Simulation summary

Cs2NaGaH6 [#225] | r2SCAN+D3(BJ) | formation energy from the elements -0.25 eV/atom
RuRh [#129] | GGA-PBEsol | volume per atom 13.4 Å³/atom
SnGeSSe3 [#6] | GGA-PBEsol (remark: doubtful: it includes the strain energy of another functional's geometry) | ΔE_mix vs. Pmn21 Sn2SSe3 and Pmn21 Ge2SSe3 17.95 meV atom⁻¹
Ag3PO4 [#164], [11-20] axis strained uniaxially by -0.5% | DFT-LDA | calculated Eg (direct) 0.875 eV
V3Ag [#65] | PET-OMAD-S (machine-learned potential) (remark: without LO-TO splitting) | ω_max(Γ) 249 cm-1
Y3Ru2In [#123], (110) in-plane biaxial strain of -1% | SevenNet-l3i5 (machine-learned potential) | strain energy Es 0.959 meV atom⁻¹ | average in-plane stress (tensile positive) -0.695 GPa
Mo2B3 [Imm2] | GGA-PBEsol | ΘD (elastic) 820.7 K
TiRuO3 [#148] | GGA-PBEsol | volume per atom 10.2 Å³/atom
Y2Ni2Te [#187] | DFT-LDA | density of states within about 0.2 eV of the Fermi energy 1.165 states/eV per atom
ScAg4Al [F-43m], on the lattice of ScCu4Al | r2SCAN meta-GGA | ⟨dNN⟩ 2.575 Å | mean distance between the silver site and the 6 closest atoms 2.437 Å
BaCu4As2 [#65], at 15 GPa | GGA-PBEsol | density of states within about 0.2 eV of the Fermi energy 0.336 states/eV per atom
K2MgSiTe4 [#82] | r2SCAN meta-GGA | formation energy from the elements -0.85 eV/atom